Simulation summary

Task: estimate the transition-state theory on optB88-vdW//r²SCAN+rVV10 result for bis(cyclopentadienyl)cobalt adsorbed on bare (110) face of tungsten (1.13 nm² slab cell, gas phase at 10 Pa) (remark: not checked against measurements; the adsorbed molecule has a nearly broken bond).
Answer: log10 of the equilibrium fractional coverage by the intact molecule, ignoring reactions (250 °C) 0.0

Q: What does transition-state theory on optB88-vdW//r²SCAN+rVV10 give for tricarbonyl(1,3-cyclohexadiene)ruthenium adsorbed on a full inhibitor layer of acetylacetone (enol) (bound by Hacac → C5H7O2* + ½ H2; 3.4 per nm²) on TiN (100), bare (1.78 nm² slab cell, gas phase at 10 Pa) (remark: not checked against measurements; its electronic state is in doubt; with estimated vibrations)?
A: The log10 of the equilibrium fractional coverage by the intact molecule, ignoring reactions (250 °C) is -8.5.

Q: What does transition-state theory on optB88-vdW//r²SCAN+rVV10 give for RuO4 adsorbed on a full inhibitor layer of CF3COOH (bound by CF3COOH → C2O2F3* + ½ H2; 6.3 per nm²), less one molecule per cell, on bare (0001) face of ruthenium (1.57 nm² slab cell, gas phase at 10 Pa) (remark: not checked against measurements; it binds more strongly between the inhibitors; with estimated vibrations)?
A: The log10 of the equilibrium fractional coverage by the intact molecule, ignoring reactions (250 °C) is -9.2.

Task: estimate the transition-state theory on HSE06-D3(BJ)//r²SCAN+rVV10 result for bis(ethylcyclopentadienyl)ruthenium adsorbed on a full inhibitor layer of trichloro(propyl)silane (bound by Si(nPr)Cl3 + H* → SiC3H7Cl2* + HCl; 2.6 per nm²), less one molecule per cell, on amorphous Si<sub>3</sub>N<sub>4</sub>, surface groups: 4.3 NH<sub>2</sub>/nm² + 4.3 NH/nm² (1.16 nm² slab cell, gas phase at 10 Pa) (remark: not checked against measurements; one patch of a glass that a learned potential made; the slab has a lower form; with estimated vibrations).
Answer: log10 of the equilibrium fractional coverage by the intact molecule, ignoring reactions (250 °C) -7.5

Task: estimate the transition-state theory on r²SCAN+rVV10 result for Mo(CO)6 adsorbed on a full inhibitor layer of benzenethiol (bound by PhSH + OH* → C6H5S* + H2O; 2.7 per nm²), less one molecule per cell, on amorphous Al<sub>2</sub>O<sub>3</sub> film surface with an areal OH density of 7.2/nm² (1.11 nm² slab cell, gas phase at 10 Pa) (remark: not checked against measurements; a better pose may have been missed; one patch of a glass that a learned potential made; the slab has a lower form; with estimated vibrations).
Answer: log10 of the equilibrium fractional coverage by the intact molecule, ignoring reactions (250 °C) -7.0

Q: What does transition-state theory on HSE06-D3(BJ)//r²SCAN+rVV10 give for dimethylbis(methylcyclopentadienyl)hafnium adsorbed on W native oxide, modeled as a-WO<sub>3</sub> with 4.1 OH/nm² (1.46 nm² slab cell, gas phase at 10 Pa) (remark: not checked against measurements; one patch of a glass that a learned potential made)?
A: The log10 of the equilibrium fractional coverage by the intact molecule, ignoring reactions (250 °C) is -5.6.

Q: What does transition-state theory on rev-vdW-DF2//r²SCAN+rVV10 give for RuO4 adsorbed on (110) face of molybdenum with a half monolayer of atomic oxygen adsorbed in threefold hollow positions (2×1 periodicity) (1.12 nm² slab cell, gas phase at 10 Pa) (remark: not checked against measurements; includes a rearrangement of the surface; the adsorbed molecule has a nearly broken bond)?
A: The log10 of the equilibrium fractional coverage by the intact molecule, ignoring reactions (250 °C) is 0.0.

Q: What does transition-state theory on optB88-vdW//r²SCAN+rVV10 give for tetrakis(dimethylamido)zirconium adsorbed on methylated a-SiO<sub>2</sub> (SiOCH model) with 2.8 Si-CH<sub>3</sub> and 1.4 OH per nm² (1.45 nm² slab cell, gas phase at 10 Pa) (remark: not checked against measurements; one patch of a glass that a learned potential made; the slab may have a lower form)?
A: The log10 of the equilibrium fractional coverage by the intact molecule, ignoring reactions (250 °C) is -6.0.

Task: estimate the transition-state theory on HSE06-D3(BJ)//r²SCAN+rVV10 result for tetrakis(dimethylamido)hafnium adsorbed on a full inhibitor layer of ethanol (bound by EtOH + OH* → C2H5O* + H2O; 4.1 per nm²), less one molecule per cell, on amorphous TiO<sub>2</sub> film surface with an areal OH density of 4.1/nm² (1.46 nm² slab cell, gas phase at 10 Pa) (remark: not checked against measurements; one patch of a glass that a learned potential made; with estimated vibrations).
Answer: log10 of the equilibrium fractional coverage by the intact molecule, ignoring reactions (250 °C) -2.8

Q: What does transition-state theory on rev-vdW-DF2//r²SCAN+rVV10 give for Co(CO)3(NO) adsorbed on bare (111) face of copper (0.88 nm² slab cell, gas phase at 10 Pa) (remark: this method missed its lab check on desorption)?
A: The log10 of the equilibrium fractional coverage by the intact molecule, ignoring reactions (250 °C) is -9.7.

Task: estimate the transition-state theory on optB88-vdW//r²SCAN+rVV10 result for MoCl5 adsorbed on a full inhibitor layer of aniline (bound by aniline → C6H6N* + H*; 1.7 per nm²), less one molecule per cell, on pristine amorphous HfO<sub>2</sub> (1.19 nm² slab cell, gas phase at 10 Pa) (remark: not checked against measurements; one patch of a glass that a learned potential made; the reference layer relaxed to a lower form; with estimated vibrations).
Answer: log10 of the equilibrium fractional coverage by the intact molecule, ignoring reactions (400 °C) 0.0

Task: estimate the transition-state theory on rev-vdW-DF2//r²SCAN+rVV10 result for MoCl5 adsorbed on a full inhibitor layer of aniline (bound by aniline + OH* → C6H6N* + H2O; 2.3 per nm²), less one molecule per cell, on m-ZrO<sub>2</sub>(-111) hydroxylated with 4.5 bridging OH nm⁻² (1.33 nm² slab cell, gas phase at 10 Pa) (remark: not checked against measurements; with estimated vibrations).
Answer: log10 of the equilibrium fractional coverage by the intact molecule, ignoring reactions (400 °C) -0.1

Q: What does transition-state theory on optB88-vdW//r²SCAN+rVV10 give for tricarbonyl(trimethylenemethane)ruthenium adsorbed on a full inhibitor layer of acetic acid (bound by AcOH + OH* → C2H3O2* + H2O; 3.8 per nm²) on disordered RuO<sub>2</sub> on Ru(0001) with an OH density of 3.8 nm⁻² (ruthenium native-oxide model) (1.57 nm² slab cell, gas phase at 10 Pa) (remark: not checked against measurements; its electronic state is in doubt; one patch of a glass that a learned potential made; with estimated vibrations)?
A: The log10 of the equilibrium fractional coverage by the intact molecule, ignoring reactions (250 °C) is -4.7.

Task: estimate the transition-state theory on HSE06-D3(BJ)//r²SCAN+rVV10 result for tricarbonyl(trimethylenemethane)ruthenium adsorbed on a full inhibitor layer of acetylacetone (enol) (bound by Hacac + OH* → C5H7O2* + H2O; 3.1 per nm²), less one molecule per cell, on amorphous Ta2O5 with 4.7 OH per nm² (1.27 nm² cell, gas at 10 Pa) (remark: not checked against measurements; one patch of a glass that a learned potential made; the slab has a lower form; with estimated vibrations).
Answer: log10 of the equilibrium fractional coverage by the intact molecule, ignoring reactions (250 °C) -5.3

Task: estimate the transition-state theory on rev-vdW-DF2//r²SCAN+rVV10 result for MoCl5 adsorbed on a full inhibitor layer of butylphosphonic acid (bound by BuPO3H2 + H* → PC4H10O3* + H2; 5.1 per nm²) on Si(100)-2×1:H, with a single H on every dimer atom (1.18 nm² slab cell, gas phase at 10 Pa) (remark: not checked against measurements; with estimated vibrations).
Answer: log10 of the equilibrium fractional coverage by the intact molecule, ignoring reactions (400 °C) -8.4